Simulation summary

Formula  Symmetry  Case  Method  Remark  Result
SnHgLi2Te4 (101)  I-42m  -  r²SCAN+rVV10  -  specific surface energy 0.3 J/m^2
UB12 (uranium dodecaboride)  Fm-3m  (100)-oriented surface  r²SCAN+rVV10  -  specific surface energy 3.3 J/m^2
V5Ge3 (001)  I4/mcm  -  r2SCAN  -  specific surface energy 1.8 J/m^2
filled skutterudite Os4CeSb12  -  spin-restricted  r2SCAN  -  D_calc 9.61 g/cm³; cohesion energy 4.17 eV/atom; DOS(EF) 0.121 per eV per atom
LaGeSe3  P21/c  -  DD-r²SCANH with spin-orbit coupling  -  DD-r2SCANH minimum direct gap minus fundamental gap 0.24 eV
Th4LaN5  I4/m  -  r2SCAN  -  atomic volume 17 Å3/atom
InFe4Mn  P-1  -  r2SCAN  -  mean formation energy of a set of vacancies 1.40 eV
Na3Ba9Pd2  P-3m1  -  r2SCAN  -  magnetization M 0.0 μB/atom
Cu5Si2 (112)  C2/m  slab: large  r2SCAN  -  H adsorption energy (r2SCAN) -0.34 eV; O adsorption energy (r2SCAN) -0.14 eV; r2SCAN-calculated ΔΔE_ads(H − O) -0.20 eV
Sc2La2Ge2O  I4/mmm  -  r²SCAN+rVV10  -  modulus of rigidity (G) 56 GPa; Young's modulus E 138 GPa
Sr24Hf3VO32  P4/mmm  -  HSEsol  -  D_calc 5.32 g/cm³; formation energy with respect to competing phases 35 meV/atom
PbSnB2O6  R-3  -  r2SCAN  -  D_calc 6.08 g/cm³; formation energy with respect to competing phases -2 meV/atom; cohesion energy 5.70 eV/atom
AcAs (100)  Fm-3m  -  r2SCAN  -  ionization potential 3.7 eV
Co5Fe2 (20-3)  C2/m  -  the study of adsorption in BEEF-vdW (on RPBE's structures)  -  BEEF-vdW ensemble uncertainty in the O adsorption energy 0.21 eV
Sc3PN (011)  Cmcm  -  r²SCAN+rVV10  -  specific surface energy 1.6 J/m^2
SnCdCu2Te3S  Cm  -  r²SCAN+rVV10  -  atomic volume 27 Å3/atom
LiAlSe2  Pna21  -  r²SCAN+rVV10  -  E_form -1.2 eV/atom
HfTl2O3  P21/m  -  HSE06  -  calculated minimum vertical gap between the valence and conduction bands 2.87 eV
Au15CuPd20  C2/m  spin-restricted  r2SCAN  -  E_form -0.1 eV/atom
PbAs2O4  P21/c  -  HSE06  -  calculated minimum vertical gap between the valence and conduction bands 3.97 eV; calculated band gap with SOC 3.79 eV
Rh4ScSi2 (211)  Pnma  -  r2SCAN  -  vacuum work function 4.1 eV
Be16Si16As31P  C2  -  r²SCANh  -  atomic volume 19 Å3/atom
Ru2NbTa3  Cmmm  -  r2SCAN  -  modulus of rigidity (G) 109 GPa; Young's modulus E 284 GPa
Nb3N2  Immm  -  r²SCAN+rVV10  -  E_form -1.1 eV/atom
Ba2HoTaO6  Fm-3m  -  an optimally tuned hybrid (PBE-based)  4f levels left out  offset of the lowest direct gap above the band gap, calculated with the optimally tuned hybrid 0.00 eV; tuned fraction of short-range exact exchange 25.0 %; second central moment of the Wannier function used in the tuning procedure 1.45 Å²
Tl2HgTe (10-14)  R-3m  -  r²SCAN+rVV10  -  specific surface energy 0.3 J/m^2
CdCu2SiTe2S2 (100)  C2  -  band alignment (HSE06, as a correction to r²SCAN+rVV10)  -  height of the HSE06 conduction band edge above the water reduction level at pH 7 0.62 eV; band-edge overpotential for oxygen evolution χ(O₂) at pH 7 (HSE06) -0.19 eV; HSE06 limiting driving force for water splitting at pH 7 on the most stable surface -0.19 eV
In3ScSe6  R3  -  r2SCAN  -  magnetization M 0.0 μB/atom
Mg2HgSe3  Cc  -  r2SCAN  -  ε∞ (r2SCAN) 5.61
Al9Co3U2  Cmcm  -  r2SCAN  -  magnetization M 0.0 μB/atom
Sn2AgPtSr2  Pmc21  -  r²SCAN+rVV10  -  magnetization M 0.0 μB/atom
6H-perovskite Ir2ScBa3O9  -  -  r2SCAN  the magnetic order is undecided  largest site-resolved magnetic moment 0.14 Bohr magnetons; net magnetization 0.04 T; unsigned degree of spin polarisation at EF 17 %; energy gain of the FM state over the most stable alternative spin configuration 1 meV per magnetic atom